Computed values

wurtzite beryllium oxide (#186), substitutional indium on the beryllium site, defects of charge +1, no scattering by free electrons or holes, mean over crystal directions; HSE06 (partly with r2SCAN force constants) + T-matrix and Boltzmann transport (remark: the same calculation in r2SCAN missed its lab check on dopants that give free carriers; the defect's scattering is probably a little low; from a small supercell, whose images affect the defect strongly); threshold defect concentration (lowering the lattice thermal conductivity at 300 K by 10%): 4.7e+18 cm⁻³; threshold defect concentration (lowering the lattice thermal conductivity at 300 K by 50%): 6.5e+19 cm⁻³
gaseous trimethyl(methylcyclopentadienyl)platinum (Pt(MeCp)Me3), C atom (bonded to 3 C and Pt), free molecule; PBEsol ΔSCF on r2SCAN+rVV10 geometries (remark: its lab check passed, but lacked some of these elements); core-level C 1s binding energy (from the vacuum level, calibrated to one measured line): 290.68 eV; core-level C 1s binding-energy shift (relative to C bonded to 4 H in gaseous CH4): -0.16 eV
interstitial H near the interface of amorphous SiO$_2$ on amorphous InGaZnO$_4$ (model 2), 5.0 Å inside a-InGaZnO$_4$ from interface 1, coordinated by 1 O (q = +1) or 2 In (q = -1); r2SCAN (remark: one site in one model; one charge is only metastable; the glass itself may hold the carrier; the same calculation in HSE06 missed its lab check); transition level above valence band of amorphous InGaZnO4 (+1/-1): 2.49 eV
hydroxylated MgO(111), with 13.1 bridging OH per nm², band of the antisymmetric Si-C stretch of CH3 bonded to Si (mixed with the rock of CH3 bonded to Si; one mode per cell) at the reacting site after the step O-H* + SiMe3(NMe2) → O-SiMe3* + HNMe2, 0.9 nm² cell; PBEsol (remark: the product may have lower forms); mean length of the stretching bonds: 1.895 Å
N2O adsorbed on β-Si3N4(0001) with 6.0 OH and 6.0 NH per nm², coverage 0.67 per nm², intact; r2SCAN+rVV10 (remark: the surface is metastable, as it has a lower form); shortest nonbonded distance from adsorbate O to surface H: 2.42 Å; largest change in N-O bond length on adsorption: 0.004 Å; largest change in N-N bond length on adsorption: -0.003 Å
alpha-quartz silica, substitutional platinum on the silicon site, spin magnetic moments of 1 and 2 μB in charge states +1 and 0, respectively; HSE06 (remark: the spin is unsure; a lower electronic state was found; from an extrapolated curve; such barriers missed their lab check, and real ones can be far lower); classical capture barrier from the configuration-coordinate curves (hole capture at charge 0): 0.04 eV
CsCl-type LuPd (Pm-3m), r2SCAN structure; PBEsol; product ρλ of resistivity and mean free path (constant mean free path): 8.42 ×10⁻¹⁶ Ω m²
InGaZnO$_4$ in a low-density amorphous state at 5.24 g/cm³, O atom (bonded to 1 Ga and 2 Zn; 3.91 Å from the defect) at interstitial H (charge -1; as a hydroxyl; nearest metals Zn at 2.3 Å, Zn at 2.6 Å, In at 2.9 Å, In at 3.0 Å and In at 3.3 Å); r2SCAN (remark: such values missed their lab check; a learned potential made the glass; metals trap two of the electrons, and in HSE06 such forms are almost never as stable as charge +1); quadrupole coupling C_Q of ¹⁷O: 4.21 MHz; field-gradient asymmetry η: 0.61
gaseous RhH(CH2CHCH2)(SiHCl2)(CO)2; ωB97X-D3(BJ) (remark: a species has a lower, rearranged form); dipole moment: 5.10 D
Mo((CH3)3CN)2(HN(CH3)2)(NH) adsorbed on Mo/N-terminated β-Mo2N(001); RPBE//rev-vdW-DF2 (remark: the same calculation in rev-vdW-DF2 missed its lab check); formation energy (against Mo(s), CH4(g), NH3(g) and H2(g)): 9.69 eV
bixbyite yttria, substitutional vanadium on the yttrium site, Wyckoff 24d, CN = 6 (O), d$_{avg}$ = 2.28 Å; HSE06 (remark: a charge may not be stable; a further charge may be stable; this method missed its lab check); highest stable charge: 2 e
antipolar orthorhombic (Pbca) ZrO2 with Dy on 6.25% of the cation sites and compensating vacancies on 1.56% of the O sites, stress-free, one quasi-random Zr30Dy2O63 cell; r2SCAN+rVV10; effective coordination number of Dy: 6.4; mean bond length of Dy: 2.270 Å; effective coordination number of Zr: 6.7; mean bond length of Zr: 2.147 Å; effective coordination number of O: 3.4; mean bond length of O: 2.150 Å
Ta(NH)F$_3$_ads → Ta(HF)NF$_2$_ads on TaN(10$\bar{1}$1) (ε phase, N surface termination); RPBE//rev-vdW-DF2 (remark: this method puts whole depositions too far uphill); reaction energy (each species adsorbed separately): 1.76 eV
reaction Ti(NH3)(Cp)* → Ti(Cp)* + NH3* on N/Ti-terminated TiN(100); optB88-vdW//rev-vdW-DF2 (remark: this method puts whole depositions too far uphill); reaction energy (each species adsorbed separately): 0.20 eV
wurtzite AlN with 50% Er on the cation sublattice, no applied stress, one SQS realization with cell contents Al$_{24}$Er$_{24}$N$_{48}$; r2SCAN+rVV10; static permittivity perpendicular to c (at fixed strain): 10.65; static permittivity along c (at fixed strain): 14.88
elementary step CH$_3$C(CH$_3$)NH* + * → CH$_3$C(CH$_3$)N* + H* on Mo(110); RPBE//rev-vdW-DF2; activation barrier from the adsorbed reactant: 0.55 eV; energy of the transition state relative to the gas-phase reactant: -0.27 eV
baddeleyite-type hafnia, complex of substitutional fluorine on the oxygen site and a vacancy on the oxygen sublattice, 4-fold Hf-coordinated O site (mean distance 2.20 Å) and 3-fold Hf-coordinated O site (mean distance 2.08 Å), total magnetic moment 0 μB for q = +1 and 1 μB for q = 0; DD-r2SCAN (remark: such values missed their lab check); vertical emission energy if radiative (electron capture at charge +1): 0.28 eV; vertical photoionization energy (electron release from charge 0): 2.01 eV
gaseous Zn(C4H7O2)2 (C4H7O2 has SMILES CC(C)C(=O)[O-]), from the crystal with space group P21, 4 formula units per primitive cell; rev-vdW-DF2; dipole moment: 0.29 D
adsorbate-free hexagonal La$_2$O$_3$(0001), surface O atom (bonded to 3 La, and to Si of the adsorbate; 0.5 Å above the adsorbate-free surface's top heavy atom) beside the adsorbed product of the step SiMe3(NMe2) → SiMe3* + NMe2*, θ = 0.83 nm⁻²; HSE06 ΔSCF on r2SCAN+rVV10 geometries (remark: its lab check passed, but had no case like this; the product may have lower forms; a little less sure, as it converged slowly); core-level O 1s binding energy (from the vacuum level of the adsorbate-free surface, calibrated to one measured line): 535.18 eV
non-crystalline In–Ga–Zn oxide with [In]:[Ga]:[Zn] = 1:1:4, O atom (bonded to 4 Zn; 3.51 Å from the defect) at interstitial H (charge -1; as H on metal; nearest metals Zn at 1.7 Å, Zn at 1.7 Å, In at 2.8 Å, Ga at 3.0 Å and Zn at 3.4 Å); r2SCAN (remark: such values missed their lab check; a learned potential made the glass; usually not the lowest form at this charge; the sign means little, as η is near 1); quadrupole coupling C_Q of ¹⁷O: 1.22 MHz; field-gradient asymmetry η: 0.99
orthorhombic SnZn$_5$La$_2$ (#63), r2SCAN-optimized geometry with lattice parameters a < c < b; r2SCAN + spin-orbit coupling + Boltzmann transport with a constant mean free path (remark: the same calculation in r2SCAN missed its lab check; the mean Hall coefficient's sign depends on the scattering that is assumed; so anisotropic that a polycrystal's value can lie far from the mean); ordinary weak-field Hall coefficient at 295 K (negative if electron-like) (field along a): -4.82 ×10⁻¹⁰ m³/C; ordinary weak-field Hall coefficient at 295 K (negative if electron-like) (field along b): 3.30 ×10⁻¹⁰ m³/C; ordinary weak-field Hall coefficient at 295 K (negative if electron-like) (field along c): 0.959 ×10⁻¹⁰ m³/C; ordinary weak-field Hall coefficient at 295 K (negative if electron-like) (averaged over directions): -0.188 ×10⁻¹⁰ m³/C
bare NiSi (010) substrate (Pnma axes, b < a, c), surface Ni atom (bonded to H and 4 Si; 0.2 Å above the adsorbate-free surface's top heavy atom) beside intact adsorbed SiHMe3, θ = 0.89 nm⁻²; r2SCAN ΔSCF on r2SCAN+rVV10 geometries (remark: its lab check passed, but had no case like this; the thin slab distorts; the surface is metastable, as it has a lower form); core-level Ni 2p3/2 binding-energy shift (relative to the substrate's own line): -0.66 eV; initial-state part of the Ni 2p3/2 shift (relative to the substrate's own line): -0.67 eV; final-state (screening) part of the Ni 2p3/2 shift (relative to the substrate's own line): 0.01 eV
silicon impurity at the Σ5 (210)[001] symmetric tilt boundary in fcc rhodium, solute concentration per unit boundary area: 1.24 nm⁻²; RPBE (remark: the same calculation in r2SCAN missed its lab check); segregation energy from its most stable site in bulk Rh (negative if bound) (most stable site): -0.88 eV
gaseous MgCl(OEt), name: chloro(ethoxo)magnesium; binary-encounter-Bethe (BEB) theory on Hartree-Fock orbitals with an ωB97M-V threshold (remark: not checked against measurements); electron-impact ionization rate coefficient (Maxwellian electrons, kT = 2 eV): 3.2e-16 m³/s; electron-impact ionization rate coefficient (Maxwellian electrons, kT = 3 eV): 2.7e-15 m³/s; electron-impact ionization rate coefficient (Maxwellian electrons, kT = 5 eV): 1.8e-14 m³/s; electron-impact ionization rate coefficient (Maxwellian electrons, kT = 10 eV): 9.1e-14 m³/s
diamond cubic silicon, complex of a substitutional boron impurity and a substitutional platinum impurity, charge -1, Cs symmetry, local vibrational mode: the 2nd highest of 3; r2SCAN (remark: less sure, as it changed much in a smaller cell); isotope shift of the harmonic wavenumber (¹⁰B in place of ¹¹B at the defect's B): 16.3 cm-1
5-layer stack of WSe2 in AbA CaC AcA BaB AbA stacking, site letters run upward through the stack, cations lowercase and anions uppercase; rev-vdW-DF2 (remark: not checked against measurements); mean electrostatic potential at layer 2's atoms minus layer 1's (from the bottom): 61.1 mV; mean electrostatic potential at layer 3's atoms minus layer 2's (from the bottom): 1.7 mV; mean electrostatic potential at layer 4's atoms minus layer 3's (from the bottom): 51.6 mV; mean electrostatic potential at layer 5's atoms minus layer 4's (from the bottom): -9.2 mV
gaseous MoCp2F2, name: bis(cyclopentadienyl)difluoromolybdenum; ωB97M-V without VV10//ωB97X-D3(BJ); dipole moment: 5.36 D
elementary step CH$_2$C* → CHC* + H* on the Si-terminated (011) surface of MnP-type RhSi (axes b < a < c); r2SCAN+rVV10//rev-vdW-DF2 (remark: the same calculation in rev-vdW-DF2 missed its lab check); activation barrier from the adsorbed reactant: 1.17 eV
gaseous IrF6, name: iridium hexafluoride; ωB97M-V//ωB97X-D3(BJ); ground-state spin multiplicity: 4
wurtzite-phase AlN(0001) layer between two copper (001) contacts held at the same potential, 8 cation planes thick, fcc Cu strained to fit the film, abrupt single-domain model, at the interface that the polarization points away from; r2SCAN+rVV10 (remark: not checked against measurements; the electrode is strained by up to 6.4%); areal density of contacts from the film's N to the electrode's Cu: 14.4 per nm²; shortest length of contacts from the film's N to the electrode's Cu: 1.93 Å; mean length of contacts from the film's N to the electrode's Cu: 2.03 Å; areal density of contacts from the film's Al to the electrode's Cu: 24.0 per nm²; shortest length of contacts from the film's Al to the electrode's Cu: 2.62 Å; mean length of contacts from the film's Al to the electrode's Cu: 2.87 Å
atomic Br adsorbate on the Mo$_3$Si(110) surface with Si termination; detailed balance with unit sticking on rev-vdW-DF2 (remark: this method missed its lab check on binding energies); log10 of the desorption rate constant in s⁻¹ (200 °C): -17.0; log10 of the desorption rate constant in s⁻¹ (300 °C): -11.6; log10 of the desorption rate constant in s⁻¹ (400 °C): -7.8
Sr$_3$Sn$_2$O$_7$ (Ruddlesden-Popper), Cmc2_1 (No. 36), relaxed to zero stress, a ≤ b along the ideal RP parent axes; r2SCAN+rVV10 (remark: this method missed its lab check); soft-mode frequency along a: 135 cm-1; soft-mode frequency along b: 135 cm-1; soft-mode frequency along c: 159 cm-1; soft-mode share of the ionic permittivity along a: 0.23; soft-mode share of the ionic permittivity along b: 0.23; soft-mode share of the ionic permittivity along c: 0.18